{"compound": "gaseous Ni(C2Me2)(CO)2", "system": "name: (2-butyne)dicarbonylnickel", "method": "r2SCAN-D4//ωB97X-D3(BJ)", "remark": "not checked against measurements; the double hybrid and the other functionals disagree", "IE_v [eV]": 7.98, "adiabatic ionisation energy [eV]": 7.89}
{"compound": "2H-MoSe₂", "space_group": "P6₃/mmc, No. 194", "system": "interstitial Ru (Ruᵢ)", "method": "DD-RSH-CAM", "remark": "a lower state may be missing; a charge may not be stable; this method missed its lab check", "lowest stable charge state q [e]": -2}
{"compound": "2H-WS₂:V (P63/mmc, 12.5% W-site substitution, [V] = 2.3×10²¹ cm⁻³)", "system": "layered bulk, neutral dopants in a periodic supercell, undoped r2SCAN+rVV10 lattice parameters, without SOC", "method": "r2SCAN on r2SCAN+rVV10 geometries", "remark": "not checked against measurements", "Fermi energy measured down from the top of the valence band in the dopant-free host with as many holes and a uniform neutralizing background [eV]": 0.725}
{"compound": "AlAs₄In₃", "space_group": "P-43m, No. 215", "system": "In-site Sb (Sb_In), atomically ordered alloy, each species in equilibrium with its pure elemental phase", "method": "HSE06", "remark": "not checked against measurements", "midgap formation energy [eV]": 1.55, "most stable charge state with the Fermi level at midgap [e]": 2, "formation energy at the VBM for charge state +2 [eV]": 0.52, "formation energy at the VBM for charge state +1 [eV]": 1.25}
{"compound": "HCl adsorbed on clean Ge(100)-p(2×2) with tilted dimers, 1.6 molecules nm⁻²", "system": "in-plane supercell area: 1.28 nm2", "method": "r2SCAN+rVV10", "mean net atomic charge (Bader) before modification, surface Ge that gains 1 added Cl neighbours [e]": 0.10, "mean atoms-in-molecules (AIM) Bader charge after the modification for surface Ge having 1 added Cl in its coordination shell [e]": 0.48, "mean Ge–Ge back-bond length before modification, for back bonds that stay intact, surface Ge bonded to 1 of the added Cl [Å]": 2.528, "final mean length of surviving Ge–Ge back bonds at surface Ge coordinated by 1 added Cl [Å]": 2.473}
{"compound": "CH₃CH₂I* → CH₂CH₂I* + H* on Rh(111)", "method": "rev-vdW-DF2", "remark": "a reactant or product has no intact minimum; further bonds break past the saddle", "r(C···H) of the scissile bond in the transition structure [Å]": 1.20, "absolute value of the transition-state imaginary frequency, frozen slab [cm⁻¹]": 97, "q_Bader(ads) at the TS [e]": 0.13, "ZPVE correction to the forward barrier height [eV]": -0.12}
{"compound": "amorphous phase of In-Ga-Zn-O with 2:1:1 cation stoichiometry", "system": "In atom (bonded to 5 O at 2.02 to 2.15 Å), quenched, defect-free, sample ID 7", "method": "HSE06 on r2SCAN geometries", "remark": "such values missed their lab check, which had only other elements; a learned potential made the glass", "¹¹⁵In NQCC (C_Q) [MHz]": -54}
{"compound": "beta-Ga2O3", "space_group": "C2/m", "system": "As on O's site, charge 0, spin 1/2, on the O site with 3 Ga at a mean 1.91 Å, about Cs symmetry, nucleus: O with 3 Ga at 1.84 to 1.96 Å, 3.2 Å from the atom with the most spin, mean of 2 alike", "method": "PBEsol on HSE06 geometries", "remark": "this charge is never the stable one", "¹⁷O isotropic hyperfine coupling constant [MHz]": -20.3, "¹⁷O anisotropic hfi parameter (A∥ − a)/2 [MHz]": -4.44, "¹⁷O quadrupolar coupling constant C_Q [MHz]": 6.60, "spin density integrated over the atom's Voronoi cell [electrons]": 0.033}
{"compound": "initially clean monoclinic HfO₂(-111) with 5.3 × 10¹⁴ O atoms per cm² replaced, each by 2 Br atoms", "system": "reaction O(surface) + 2 HBr(g) → 2 Br(surface) + H2O(g), in-plane supercell area: 1.31 nm2", "method": "HSE06//r2SCAN+rVV10", "remark": "not checked against measurements; a rebuilt layer, which a real surface needn't reach", "mean reaction energy between zero coverage and this coverage [eV]": -0.67, "coverage-averaged reaction energy, 3.1 nm⁻² → this coverage [eV]": 0.34}
{"compound": "gas-phase reaction Si(NEt2)4 + H2S → Si(NEt2)3(SH) + HNEt2", "method": "r2SCAN-D4//PBE0-D3(BJ)", "remark": "not checked against measurements; the barrier from the reactants' complex may be much higher", "apparent enthalpy barrier of the single step at 298 K, relative to infinitely separated reactants [kJ/mol]": 171.7}
{"compound": "pristine Ru(0001)", "system": "reaction TaCl5 → TaCl4* + Cl* at a full inhibitor layer of aniline (bound by aniline → C6H6N* + ½ H2; 1.9 per nm²), 1.57 nm² periodic slab model", "method": "r2SCAN+rVV10", "remark": "not checked against measurements; the inhibitors move aside, over an unknown barrier", "E(adsorbed products) − E(separated reactants) [eV]": -2.91}
{"compound": "amorphous indium-gallium oxide (1:5 In:Ga)", "system": "O atom (neighbours Ga at 1.81 Å (which has 3 O), Ga at 2.07 Å (5 O), In at 2.29 Å (6 O); 2.25 Å from the defect) at an O vacancy (charge +1; the missing O was bonded to 3 Ga; nearest metals Ga at 1.2 Å, Ga at 1.8 Å, Ga at 3.3 Å, Ga at 3.6 Å and Ga at 3.6 Å)", "method": "r2SCAN", "remark": "not checked against measurements; a learned potential made the glass; this form is never the stable one in HSE06", "A_iso(¹⁷O) [MHz]": -37.2, "smallest-magnitude principal value of the ¹⁷O hyperfine tensor [MHz]": -27.2, "principal ¹⁷O HFCC (middle in magnitude) [MHz]": -27.7, "¹⁷O hyperfine coupling A_zz (largest-magnitude principal value) [MHz]": -56.7}
{"compound": "reaction of HF with GeH₂(OH)–SiH₃ (model compound for SiGe) that cleaves the Ge–Si linkage in aqueous solution", "system": "plus 3 explicit H2O, etchant conc. 1 M, proceeding associatively on a path other than the lowest found", "method": "ωB97M-V/SMD//B3LYP-D4", "remark": "this method missed its lab check; ωB97M-V's barriers for Ge and SiGe are far above those from measured etch rates", "ΔG‡(25 °C, largest rise from reactants or any earlier minimum) [kJ/mol]": 156.6}
{"compound": "CSi", "space_group": "P6₃mc, No. 186", "system": "Al on Si's site at the C core of the basal 90° Shockley partial, 4H polytype, Burgers vector 1/3⟨1-100⟩, line along ⟨11-20⟩, glide plane (0001), core structure: glide set, with the double-period reconstruction, one defect per 12.3 Å of line", "method": "dielectric-dependent r2SCAN hybrid on r2SCAN geometries", "remark": "the same calculation in r2SCAN missed its lab check in Si", "dislocation binding energy of the defect with charge -1, positive if attractive [eV]": 0.51}
{"compound": "gaseous W(CO)4(PH3)⁺", "system": "doublet, cation of: tetracarbonyl(phosphine)tungsten", "method": "ωB97X-D3(BJ)", "W partial atomic charge (Hirshfeld) [e]": 0.26, "minimum Hirshfeld charge on a single CO ligand [e]": 0.07, "maximum Hirshfeld partial charge among the CO ligands [e]": 0.13, "Hirshfeld charge of the phosphine ligand [e]": 0.37, "Hirshfeld N_α − N_β for the W atom": 0.68, "minimum stockholder (Hirshfeld) spin population summed over C and O of one carbonyl ligand": 0.01}
{"compound": "amorphous InGaZnO₄ quenched at 3 K/ps", "system": "O atom (bonded to 2 In and 2 Ga; to 1 In, 2 Ga and 1 Zn without the defect; 2.46 Å from the defect) at interstitial H (charge -1; as H on metal; nearest metals Zn at 1.7 Å, Ga at 1.8 Å, Ga at 3.0 Å, Zn at 3.3 Å and Ga at 3.3 Å)", "method": "r2SCAN", "remark": "not checked against measurements; a learned potential made the glass; usually not the lowest form at this charge; includes a lasting rearrangement of the glass; without the cell's charged background, about 0.2 eV higher per unit of positive charge; with the core hole its sign may differ", "initial-state O 1s binding energy relative to the average for oxygen in the defect-free film [eV]": -0.53, "O 1s binding energy shift without final-state effects, relative to the same atom in the absence of the defect [eV]": -0.50}
{"compound": "TiAl3", "space_group": "I4/mmm", "system": "Li migration by the vacancy mechanism, on Al's site, paired with a vacancy of Al", "method": "RPBE on r2SCAN geometries", "remark": "the same calculation in r2SCAN missed its lab check; an upper bound", "activation energy of diffusion at a fixed vacancy concentration [eV]": 0.87}
{"compound": "bare Co(0001)", "system": "Cl atom (in Cl4Mo; bonded to Mo, and to 2 Co of the surface) of reacted MoCl5 (split into Cl4Mo (on Co) and Cl (on Co)), coverage 1.19 per nm²", "method": "r2SCAN+rVV10", "remark": "other products may be lower", "internuclear distance of the chlorine-molybdenum bond [Å]": 2.41, "length of the shortest bond from chlorine to surface cobalt [Å]": 2.43, "longest adsorbate–surface Cl–Co bond [Å]": 2.58, "height above the topmost non-hydrogen atom of the adsorbate-free surface [Å]": 2.3}
{"compound": "Ir", "space_group": "Fm-3m, No. 225", "system": "B step (close-packed, with a triangular microfacet) on the (111) surface, obtained from the unreconstructed stepped (553) surface with single-layer steps and 10.2 Å terraces", "method": "RPBE on rescaled PBEsol geometries", "remark": "the same calculation in r2SCAN+rVV10 missed its lab check", "step energy per repeat unit along the edge [meV]": 521, "E_step per unit length [meV/Å]": 189.5}
{"compound": "Ni2Al3", "space_group": "P-3m1", "system": "(01-12) surface, axes: 4.0 × 4.0 × 4.9 Å", "method": "RPBE//rev-vdW-DF2", "remark": "not checked against measurements", "vacuum work function [eV]": 4.6}
{"compound": "an isolated pair of neutral Li and F atoms", "system": "lowest electronic state found, head-on collision, by centre-of-mass energy", "method": "scalar-relativistic Hartree-Fock", "remark": "not checked against measurements", "distance of closest approach r_0 at E = 1 eV [Å]": 1.080, "distance of closest approach r_0 at E = 3 eV [Å]": 1.026, "distance of closest approach r_0 at E = 10 eV [Å]": 0.907, "distance of closest approach r_0 at E = 30 eV [Å]": 0.735, "distance of closest approach r_0 at E = 100 eV [Å]": 0.462, "distance of closest approach r_0 at E = 300 eV [Å]": 0.2941}
{"compound": "the aqueous oxidation of the Si-H bond of SiH(GeH3)2-H (a cluster model of SiGe) by peracetic acid", "system": "3 further explicit waters, etchant at 1 mol/L, one-step oxidation", "method": "ωB97M-V/SMD//B3LYP-D4", "remark": "this method missed its lab check; probably too high, as this functional overestimates saddles with a long O-O bond", "relative Gibbs free energy of the TS (separated reactants = 0, 25 °C, forms Si-O and H-O, breaks Si-H and O-O, transfers 2 H) [kJ/mol]": 144.4}
{"compound": "amorphous phase of In-Ga-Zn-O with 1:2:1 cation stoichiometry", "system": "Zn atom (bonded to 5 O at 1.99 to 2.23 Å), quenched, defect-free, sample ID 3", "method": "LAK on r2SCAN geometries", "remark": "such values missed their lab check; a learned potential made the glass", "QCC C_Q for Zn-67 [MHz]": 20.2}
{"compound": "the reaction Mo((CH3)3CN)2(N(CH3)2)2(g) + 24 N2O(g) → Mo(s) + 12 CO2(g) + 15 H2(g) + 26 N2(g)", "method": "optB88-vdW//rev-vdW-DF2", "remark": "this method missed its lab check, putting depositions too far uphill", "reaction energy (electronic) [eV]": -50.50, "free energy change of the reaction at 200 °C, 1 bar of each gas [eV]": -72.61, "free energy change of the reaction at 300 °C, 1 bar of each gas [eV]": -76.37, "free energy change of the reaction at 400 °C, 1 bar of each gas [eV]": -80.21}
{"compound": "Ruddlesden-Popper Sr2TiO4", "system": "(001) film at +2% biaxial strain, space group Fmm2, the ideal Ruddlesden-Popper cell's axes a ≤ b", "method": "PBEsol", "remark": "not checked against measurements; functionals disagree on whether it's polar; the cell is polar, so this may be a frozen ferroelectric's response", "ionic polarisation using formal charges [μC cm⁻²]": 7.4}
{"compound": "tetragonal (P42/nmc) HfO2 with In on 6.25% of the cation sites and compensating vacancies on 1.56% of the O sites", "system": "stress-free, one quasi-random Hf30In2O63 cell", "method": "r2SCAN+rVV10", "remark": "the tetragonal cell is distorted, and is tetragonal only on average", "volume per cation site [Å^3]": 33.24}
{"compound": "Sr-doped m-ZrO₂ (P21/c), 6.25 cat% Sr, with 3.12% compensating O vacancies", "system": "in-plane lattice fixed to the polar phase's (111) plane at +2% biaxial strain, most stable orientation of this phase, one Zr₃₀Sr₂O₆₂ special quasirandom structure", "method": "LDA", "remark": "not checked against measurements", "shortest edge length of the pseudo-cubic unit cell [Å]": 4.973, "b_pc (a_pc ≤ b_pc ≤ c_pc) [Å]": 5.112, "pseudocubic long-axis length [Å]": 5.297}
{"compound": "isolated system of one neutral arsenic atom and one neutral niobium atom", "system": "Φ = V/V_C, with V_C the bare-nucleus Coulomb repulsion, lowest electronic state found", "method": "scalar-relativistic r2SCAN", "remark": "not checked against measurements", "screening function Φ(R = 1.3 Å)": 0.00288, "screening function Φ(R = 1.4 Å)": 0.00195, "screening function Φ(R = 1.5 Å)": 0.00128, "screening function Φ(R = 1.6 Å)": 0.000785, "screening function Φ(R = 1.8 Å)": 0.000101, "screening function Φ(R = 2 Å)": -0.000234}
{"compound": "rutile SnO2", "space_group": "P42/mnm", "system": "interstitial K", "method": "r2SCAN with HSE06 band edges", "remark": "a lower state may be missing", "maximum stable charge state [e]": 1, "lowest stable charge state q [e]": 0.00}
{"compound": "AlN", "system": "interstitial Cr (Crᵢ)", "method": "HSE06", "remark": "a lower state may be missing; this method missed its lab check on levels", "emission bandwidth at 300 K for hole capture by a center of charge +1 [eV]": 0.60}
{"compound": "the gas-phase silylation Zn(CH3)2 + Si2H6 → Zn(SiH3)(CH3) + SiH3CH3", "method": "ωB97X-D3(BJ)", "interatomic distance R(Zn-Si) of the newly created bond in the first product [Å]": 2.36, "Mayer bond order of the new Zn-Si bond in the first product": 0.93, "q_Zn (Hirshfeld, product 1) [e]": 0.41, "Si-C distance (new bond, second product) [Å]": 1.87, "MBO(Si–C) for the new bond in the second product": 1.10, "Hirshfeld charge of the silicon atom in the second product [e]": 0.31}
{"compound": "gaseous Hf(NMe2)3(OMe)", "system": "name: tris(dimethylamido)(methoxo)hafnium", "method": "B2GP-PLYP-D3(BJ)//ωB97X-D3(BJ)", "remark": "not checked against measurements", "IE_v [eV]": 7.72, "adiabatic ionisation energy [eV]": 6.97}